crystal & symmetry & system & method & remark & result \\
\hline
tetragonal Cd-Y-Ag compound CdY$_{2}$Ag & No. 123 & biaxially strained by +2.4% in the (001) plane & WC & doubtful & strain energy E$_{s}$ 6.179 meV/atom \\
AuZnGaSe3 & Cm & - & DFT-HSE06 & - & calculated minimum direct energy gap 0.451 eV \\
rhombohedral nickel trifluoride & No. 167 & - & MACE-MPA-0 (machine-learned potential) & without LO-TO splitting & maximum zone-center phonon frequency (no LO-TO splitting) 400 cm^-1 \\
tetragonal Cu$_{6}$S$_{2}$Se & No. 139 & - & RPA@r²SCAN & - & E$_{form}$ -0.20 eV/atom \\
monoclinic PbThK$_{2}$SeS$_{3}$ & No. 6 & - & PBEsol+SOC & - & calculated VBM–CBM gap 1.78 eV \\
tetragonal TaV$_{2}$N$_{3}$ (tantalum vanadium nitride) & No. 123 & - & DFT-r2SCAN & - & lowest Γ-point phonon frequency excluding acoustic modes (imaginary reported as negative) -147.6 cm^-1 \\
orthorhombic strontium zirconate & No. 62 & +6.75% [010]/[100] shear strain & DFT-r2SCAN & - & strain energy E$_{s}$ 18.51 meV/atom; tangential stress 6.298 GPa \\
orthorhombic aluminum monotelluride & No. 42 & - & HSE06+D3(BJ) & - & calculated minimum direct energy gap 2.513 eV \\